the elementary step NH3* + O* → NH2* + OH* on Ir(111) was studied in harmonic transition-state theory on RPBE//rev-vdW-DF2, where its log10 k_fwd (s⁻¹ per site, unit coverages) at 200 °C equals 3.6, its log10 k_fwd (s⁻¹ per site, unit coverages) at 300 °C equals 5.1, its log10 k_fwd (s⁻¹ per site, unit coverages) at 400 °C equals 6.2 and its log10 kb (s⁻¹ per site, unit coverages) at 300 °C equals 11.4. Within LC-ωPBE-D3(BJ)/SMD//B3LYP-D4, the aqueous cleavage of the Si-O bond of Si(OH)2(O⁻)-OSiH3 (a cluster model of SiO2 in an alkali) by acid hydrolysis with H3O⁺ (3 further explicit waters, etchant at 1 mol/L, associative path) (remark: this method missed its lab check) is found to have a free energy of activation ΔG_act (25 °C, max. rise from reactants or any prior minimum) of 70.9 kJ mol⁻¹ and a log10 of the reaction rate per bond in 1/s from the Eyring equation at 25 °C with 1 M etchant of 0.4. the aqueous cleavage of the Ge-H bond of GeH(GeH3)2-H (a cluster model of germanium) by water (helped by H3PO4) (3 further explicit waters, etchant at 1 mol/L, direct path with no adduct) was studied in r2SCAN-D4/SMD//B3LYP-D4 (remark: this method missed its lab check), where its relative Gibbs free energy of the TS for Ge–O formation, Ge–H cleavage and 3 H transfers at 25 °C (separated reactants = 0) equals 143.2 kJ mol⁻¹ and its Gibbs free energy of the product complex relative to the separated reactants at 25 °C equals 20.0 kJ mol⁻¹. The vacancy–chlorine complex (Va(O)–Cl(O)) in tetragonal rutile tin dioxide (most stable configuration on the diffusion path) was studied in HSE06 hybrid DFT (remark: a rival form or path lies close; not checked against measurements), where its lowest diagonal component of the elastic dipole tensor in its principal axes, for charge state +3 and a Fermi level at the valence band edge (positive if it swells the crystal) equals 10.2 eV, its median eigenvalue of Pij for q = +3 and EF = Ev (positive = lattice expansion) equals 16.7 eV and its largest principal value of the elastic dipole tensor in charge state +3 with the Fermi level at the VBM (positive for lattice expansion) equals 22.2 eV. An O atom (neighbours Zn at 2.12 Å (which has 4 O), In at 2.13 Å (5 O), In at 2.16 Å (5 O), Zn at 2.17 Å (5 O); 2.27 Å from the defect) at an O vacancy (charge +2; the missing O was bonded to 1 In and 3 Zn; nearest metals Zn at 2.0 Å, In at 2.3 Å, Zn at 2.4 Å, Zn at 2.5 Å and In at 3.6 Å) in a-InGaZnO (In:Ga:Zn = 5:1:6) was studied in LAK with a full core hole on r2SCAN geometries (remark: such values missed their lab check; a learned potential made the glass), where its O K-edge absorption onset shift relative to the same atom without the defect equals -0.15 eV and its centre-of-gravity shift of the O K-edge absorption spectrum with respect to the same atom in the defect-free cell equals -0.12 eV. Within scalar-relativistic CCSD(T), the Li–Ag pair (neutral atoms, isolated) (zero of energy at infinitely separated atoms, lowest electronic state obtained) (remark: not checked against measurements) is found to have an interaction energy at a separation of 0.35 Å of 832.1 eV, an interaction energy at a separation of 0.4 Å of 583.2 eV, an interaction energy at a separation of 0.45 Å of 419.3 eV, an interaction energy at a separation of 0.5 Å of 309.1 eV, an interaction energy at a separation of 0.6 Å of 179.3 eV and an interaction energy at a separation of 0.7 Å of 110.1 eV. a (110)-oriented TiO2/GeO2 superlattice in the rutile structure (1 and 3 cation planes in turn, stress-free, space group Pmmm) was studied in r2SCAN+rVV10 (remark: not checked against measurements), where its normalized projection of the VBM onto O atoms equals 1, its Ti weight at the conduction band minimum (CBM) equals 0.65, its Ge weight at the conduction band minimum (CBM) equals 0.21 and its O weight at the conduction band minimum (CBM) equals 0.14. Within r2SCAN+rVV10//rev-vdW-DF2, the reaction Ir(CH2CHCH2)2* → Ir(CH2CHCH2)* + CH2CHCH2* on Si-terminated IrSi(011) (axes b < a < c) (remark: this method puts whole depositions too far uphill) is found to have an energy change of the surface reaction, each species adsorbed on its own of -0.67 eV. Within r2SCAN meta-GGA, the hydrogen–carbon complex (H(i)–C(i)) in 4H-silicon carbide (4H polytype, charge +1, Cs symmetry, local vibrational mode: the 5th highest of 6, mostly of atoms other than the defect's H and C) (remark: may lie within the host's longitudinal optical band) is found to have a modal kinetic energy fraction (one C at 1.34 Å from the defect C) of 0.59, a fraction of the mode's kinetic energy on a nearby Si atom (larger contribution of 2 such atoms) of 0.11, a normalised kinetic energy distribution (KED) weight of the Si atom contributing less to the mode out of 2 nearby of 0.06 and a proportion of the vibrational mode's kinetic energy localised on the hydrogen of the defect of 0.05. the gas-phase insertion MoH2Cp2 + SiH2 → MoH(SiH3)Cp2 was studied in r2SCAN-D4//ωB97X-D3(BJ) (remark: the same calculation in ωB97M-V missed its lab check on transition metals' reaction enthalpies), where its enthalpy change from reactants to products at 298 K equals -280.2 kJ mol⁻¹. A Si atom (bonded to 5 O at 1.61 to 1.82 Å; 0.3 Å into the amorphous HfO2 from the SiO2/HfO2 interface nearest the channel's lower face) in a stack of lanthanum-doped HfO2/SiO2 on (001) silicon was studied in PBEsol ΔSCF on HSE06 geometries (remark: atoms' shifts narrowly missed their lab check; one small model of the interface; the frozen core made Si's shifts 12% too large in test molecules; includes this model's interface dipole), where its Si 2p core-level shift with respect to the mean binding energy in the silicon interior equals 3.68 eV, its Si 2p binding energy shift without final-state screening, measured from the average line inside the silicon equals 1.92 eV and its Si 2p binding-energy shift due to final-state effects (reference: average line inside the silicon) equals 1.76 eV. Within LAK on r2SCAN geometries, an O atom (bonded to 1 Ga and 2 Zn; 3.91 Å from the defect) at interstitial H (charge +1; as a hydroxyl; nearest metals In at 2.5 Å, Zn at 2.6 Å, Zn at 2.8 Å, Ga at 2.9 Å and Zn at 3.2 Å) in amorphous InGaZnO4 of low density (5.53 g/cm³) (remark: such values missed their lab check; a learned potential made the glass) is found to have a C_Q(¹⁷O) of 4.33 MHz.